[transition-state theory on HSE06-D3(BJ)//r²SCAN+rVV10] a-SiO₂ with a surface OH coverage of 4.1 per nm², reaction O-H* + MoCl5 → O-MoCl4* + HCl at a full inhibitor layer of butylphosphonic acid (bound by BuPO3H2 + OH* → PC4H10O3* + H2O; 3.4 per nm²), A = 1.45 nm², P = 10 Pa (remark: not checked against measurements; a higher saddle may lie on the way; from a constrained structure, not a true saddle; one patch of a glass that a learned potential made; the slab has a lower form; with estimated vibrations): log10 of the first-order rate constant for reaction of the adsorbed species, in s⁻¹, at 400 °C = -10.9